Computed values

Formula  Space group  Case  Method  Result
AgCuIn2Te4  I-42m  +2% biaxial strain in the (001) plane, other dimensions held  N12  energy relative to the unstrained structure 6.422 meV/atom; half-trace of the in-plane stress tensor (compression negative) 1.706 GPa
BaAlGaSe4  Ama2  -3% uniaxial strain along [001]  r²SCAN  energy relative to the unstrained structure 6.107 meV/atom; uniaxial stress σ (positive in tension) -2.195 GPa
AlB3N4  P-43m  -0.5% uniaxial strain along [110]  PET-OMAD-S+D3(BJ) (machine-learned potential)  energy relative to the unstrained structure 0.305 meV/atom; uniaxial stress σ (positive in tension) -2.927 GPa
Al3NAs2  I-4m2  +1.5% uniaxial strain along [110]  r²SCAN  energy relative to the unstrained structure 1.603 meV/atom; uniaxial stress σ (positive in tension) 1.966 GPa
tetragonal AuGaTe2 (gold gallium telluride)  No. 122  ε_[110] = +3.6%, uniaxial  LDA  energy relative to the unstrained structure 6.995 meV/atom; uniaxial stress σ (positive in tension) 2.178 GPa
orthorhombic Ag2 Ca1 Ge1 S4  No. 23  under uniaxial strain of +1.5% in the [100] direction, other dimensions fixed  AM05  energy relative to the unstrained structure 1.476 meV/atom; uniaxial stress σ (positive in tension) 1.522 GPa
TaNi  P4/nmm  +0.75% biaxial strain in the (001) plane  EAM (force field)  energy relative to the unstrained structure 0.394 meV/atom; half-trace of the in-plane stress tensor (compression negative) 0.565 GPa
orthorhombic Be4 O3 S1  No. 38  ε_biax = +2% in the (001) plane, all other strains zero  optB86b-vdW  energy relative to the unstrained structure 7.511 meV/atom; half-trace of the in-plane stress tensor (compression negative) 6.774 GPa
rhombohedral Al6Si5 (aluminum silicide)  No. 167  (0001) plane strained biaxially by -0.8%  MS-B86bl  energy relative to the unstrained structure 1.307 meV/atom; half-trace of the in-plane stress tensor (compression negative) -1.343 GPa
orthorhombic Br2 Cl2 Cs2 Pt1  No. 25  (001) plane strained biaxially by -2%  PET-OMAD-S (machine-learned potential)  energy relative to the unstrained structure 2.236 meV/atom; half-trace of the in-plane stress tensor (compression negative) -0.488 GPa
triclinic As1 Au2 S4 Sb1  No. 1  ε_biax = -3% in the (010) plane, all other strains zero  GGA-PBEsol  energy relative to the unstrained structure 7.518 meV/atom; half-trace of the in-plane stress tensor (compression negative) -1.785 GPa
orthorhombic ordered SnS1.5Se0.5  No. 46  ε_biax = -3% in the (001) plane, all other strains zero  PET-MAD-S 1.6 (machine-learned potential)  energy relative to the unstrained structure 16.01 meV/atom; half-trace of the in-plane stress tensor (compression negative) -3.735 GPa